orthorhombic CuBa2O3 [Immm]
functional: DFT (PBEsol)
DOS near EF (about ±0.2 eV): 0.117 states/eV per atom

tetragonal GaCoGe [P4/nmm], (001) in-plane biaxial strain of -1.2%
functional: rMS-RPBEl
DOS near EF (about ±0.2 eV): 0.332 states/eV per atom
spin polarization near EF: 31.57 %
max. atomic spin moment ms: 0.565 μB

Nb3Mo3PbGe [R3], +2% uniaxial strain along [0001]
functional: r2SCAN+SOC
DOS near EF (about ±0.2 eV): 0.424 states/eV per atom

tetragonal Al4InN2P3 [I-4m2]
functional: DFT (PBEsol)
DOS near EF (about ±0.2 eV): 0.100 states/eV per atom